DFT results

r2SCAN+U gives Cu2LaLiO4 (space group I4/mmm, No. 139) a mass density of 5.83 g cm⁻³ and a formation energy with respect to competing phases of 128 meV atom⁻¹.
r2SCAN+rVV10 predicts that GaAgSi2P4 (space group Pc, No. 7) has a bulk modulus B0 of 96 GPa.
r2SCAN+rVV10 gives B4P4H16F4(10-1) (space group P1, No. 1) a specific surface energy of 0.23 J/m².
Boltzmann equation in the hybrid HSE06 gives monoclinic ScOF (space group P2_1/c, No. 14) (temperature: 300) an average κL at 300 K (HSE06, BTE) of 7.21 W/(m K), a κL along the lowest-κ direction at 300 K (HSE06, BTE) of 5.72 W/(m K), a ratio of maximum to minimum directional lattice thermal conductivity at 300 K from the Boltzmann transport equation with HSE06 of 1.51, an average phonon linewidth as a percentage of frequency at 300 K from a BTE calculation at the HSE06 level of 2.10 % and a coherence fraction κC/κL at 300 K (HSE06, BTE) of 8.26 %.
HSE06 gives FeVLiGe (space group F-43m, No. 216) a theoretical band gap of 0.00 eV.
PBE0, of the electrons alone, at long wavelengths gives LuBO3 (space group R-3c, No. 167) a birefringence Δn of 0.022 and a refractive index n of 1.694.
r²SCAN gives Hf5Sc2N7 (space group I4/mmm, No. 139) a mass density of 11.15 g cm⁻³, a formation energy with respect to competing phases of 26 meV atom⁻¹, a crystal binding energy relative to isolated atoms of 7.29 eV atom⁻¹ and a DOS(EF) of 0.25 per eV per atom.
HSE06 gives VGaO4 (space group Pa-3, No. 205) a theoretical band gap of 5.35 eV.
Boltzmann equation in the hybrid HSE06 predicts that Al3ScO6 (space group Cm, No. 8) (temperature: 300, grain: 20) has an average κL at 300 K (HSE06, BTE) of 17.09 W/(m K), a κL along the lowest-κ direction at 300 K (HSE06, BTE) of 11.81 W/(m K), a ratio of maximum to minimum directional lattice thermal conductivity at 300 K from the Boltzmann transport equation with HSE06 of 1.97, an average phonon linewidth as a percentage of frequency at 300 K from a BTE calculation at the HSE06 level of 1.19 %, a coherence fraction κC/κL at 300 K (HSE06, BTE) of 2.54 % and a HSE06 mean lattice thermal conductivity κ_lat at 300 K including boundary scattering in 20 nm grains of 6.8 W/(m K).
r²SCAN gives the (100) surface of CuP2 (space group P21/c) a specific surface energy of 0.51 J/m².
r²SCAN gives Ti2HfMg2C2O3 (space group R-3m, No. 166) a G of 133 GPa and an E of 327 GPa.
r2SCAN+U gives AlFeBP3O12 (space group P6_3, No. 173) an E_f of -2.57 eV atom⁻¹.
HSE06 predicts that Be2CuBSe4 (space group I-42m, No. 121) (temperature: 300) has a κL along c at 300 K (HSE06, phonon BTE) of 18.80 W/(m K).
PBEsol, with the gap widened to HSE06's predicts that NaSiB3 (space group Pnma, No. 62) (carriers: electrons) has a high-frequency dielectric constant with the band gap corrected to the HSE06 value of 10.2 and a static permittivity εs (HSE06-corrected band gap) of 13.1.
r2SCAN+rVV10 gives WB2S4 (space group R3m) a G of 46 GPa and an E of 109 GPa.
r2SCAN, from the Fermi surface gives OsPr3 (space group Pnma, No. 62) an average plasma frequency of 1.94 eV.
Boltzmann equation in the hybrid HSE06 predicts that MoO2 (space group Fm-3m) (temperature: 300) has a mean phonon Γ/ω (HSE06, 300 K) of 1.3 % and a coherence fraction κC/κL at 300 K (HSE06, BTE) of 1.19 %.
r²SCAN predicts that VBe2N3 (space group Cc, No. 9) has a mass density of 3.57 g cm⁻³, a formation energy with respect to competing phases of 35 meV atom⁻¹ and a crystal binding energy relative to isolated atoms of 5.52 eV atom⁻¹.
r²SCAN gives the (10-10) surface of SnSi (space group P63mc) an E_vac − E_VBM of 4.59 eV.
r²SCAN gives HfLu2O5 (space group Cmcm, No. 63) (temperature: 300) a max. principal κL (300 K, BTE, r2SCAN) of 14.86 W/(m K), a lattice contribution to the thermal conductivity at 300 K (directional average, single isotope per element, r2SCAN + BTE) of 12.18 W/(m K), a 4ph scattering rate Γ_4ph normalised by the total rate for heat-carrying modes at 300 K (BTE with r2SCAN force constants) of 5.6 %, a cutoff MFP giving half of the total lattice thermal conductivity at 300 K by the BTE with the r2SCAN meta-GGA of 66.5 nm, a r2SCAN phonon thermal conductivity in the a direction at 300 K from Boltzmann transport theory of 12.79 W/(m K) and a component of the lattice thermal conductivity tensor along b at 300 K (DFT-r2SCAN, BTE) of 8.85 W/(m K).
r²SCAN gives NiSc4N3 (space group P4mm) (spin-orbit: if heavy) a minimum eigenvalue of the electron-phonon resistivity tensor ρe-ph at 300 K of 13.09 μΩ cm, a ρ_max/ρ_min over crystal directions of 39.89, a r2SCAN Ziman electron-phonon resistivity at 77 K, SOC-corrected where applicable of 2.17 μΩ cm, a r2SCAN phonon-limited temperature coefficient of resistivity α at 300 K with any correction for spin-orbit coupling of 0.413 % per K, a Drude relaxation time at 300 K (r2SCAN, with any spin-orbit correction) of 27.0 fs and a bare plasma frequency from the r2SCAN functional, after any correction for spin-orbit effects of 3.06 eV.
r²SCAN predicts that CoFeGd (space group Imma, No. 74) has a V/N of 16.4 Å³ per atom.
r²SCAN gives CuTi3 (space group Pm-3n, No. 223) a theoretical band gap of 0.00 eV.
r²SCAN predicts that SnTi3N (space group Cmcm, No. 63) has a root-mean-square band velocity at EF of 2.74 10⁵ m/s, an ωp (E ∥ a) of 4.13 eV, a b-axis plasma frequency of 1.66 eV and a c-axis plasma energy ħω_p of 2.29 eV.